Simulation summary

Ba2SrAg in P4mm / hybrid DFT (HSE06) / energy of formation: -0.10 eV/atom
Sc4NbV3Si4 in I-42m / MACE-MPA-0 (machine-learned potential) / energy of formation: -0.64 eV/atom
Sc2SSe2 in Immm / mBEEF / energy of formation: -1.92 eV/atom
V2WMoSi4 in Pmm2 / DFT-PBEsol / energy of formation: -0.30 eV/atom
Mg3Sr in Fm-3m / hybrid DFT (HSE06) (remark: doubtful: it includes the strain energy of another functional's geometry) / energy of formation: -0.02 eV/atom
WMo5 in P-3m1 / hybrid DFT (HSE06) / energy of formation: 0.00 eV/atom
VMnRu2 in P4/mmm / DFT (r2SCAN) / energy of formation: -0.29 eV/atom
HfMo3C2N2 in P-3m1 / DFT (r2SCAN) / energy of formation: -0.43 eV/atom
BaSr2CaTe4 in Cmmm / hybrid DFT (HSE06) / energy of formation: -1.94 eV/atom
RuIr3 in Pm-3m / hybrid DFT (HSE06) (remark: doubtful: it includes the strain energy of another functional's geometry) / energy of formation: -0.03 eV/atom
Ca3AlO in Pm-3m / DFT (r2SCAN) / energy of formation: -1.40 eV/atom
Al2LaPtGa in I4mm / DFT (r2SCAN) / energy of formation: -0.99 eV/atom
Ga3Sn in Pm-3m / DFT (LDA) / energy of formation: 0.07 eV/atom
LiC2S2 in C2/m / optB88-vdW / energy of formation: -0.20 eV/atom
Zr2N2O in C2/m / RPA@r2SCAN / energy of formation: -2.16 eV/atom
Cu2In4SbPSe4 in C222 / DFT-PBEsol / energy of formation: -0.29 eV/atom
TaAu in P4/mmm, 3 + 3 superlattice / DFT (r2SCAN) / energy of formation: -0.11 eV/atom
Ir2AsPO8 in Imm2 / WC (remark: doubtful: it includes the strain energy of another functional's geometry) / energy of formation: -1.05 eV/atom
Ba2YTaO6 (barium yttrium tantalate) in C2/m / DFT (LDA) (remark: doubtful: it includes the strain energy of another functional's geometry) / energy of formation: -3.54 eV/atom
LiZn2GaAl in I-4m2 / DFT-PBEsol / energy of formation: -0.04 eV/atom
PtNi2Ge4 in R-3m / r2SCAN+rVV10 / energy of formation: -0.28 eV/atom
Al2SSe2 in Imm2 / rev-vdW-DF2 / energy of formation: -0.97 eV/atom
TiRhAl2 in P4/mmm / RPA@r2SCAN / energy of formation: -0.71 eV/atom
Ti3CuRh2 in P4/mmm / DFT (r2SCAN) / energy of formation: -0.56 eV/atom
In3GaAs2Sb2 in Cm / DFT-PBEsol / energy of formation: -0.14 eV/atom
BePb2SSe2 in P-3m1 / LAK / energy of formation: -0.40 eV/atom
VW in Fd-3m / OFR2 / energy of formation: -0.09 eV/atom
La2Rh2Ag in P2/m / PET-MAD-S 1.6 (machine-learned potential) / energy of formation: -0.64 eV/atom
Y2Rh2In in Immm / r2SCAN+D3(BJ) / energy of formation: -0.86 eV/atom
ZrWSe4 in P2/m / r2SCAN+rVV10 / energy of formation: -0.88 eV/atom
SrPtGa in P63/mmc / vdW-DF2 / energy of formation: -0.98 eV/atom
Ga4Se3Te3 in Cm / r2SCAN+D3(BJ) / energy of formation: -0.39 eV/atom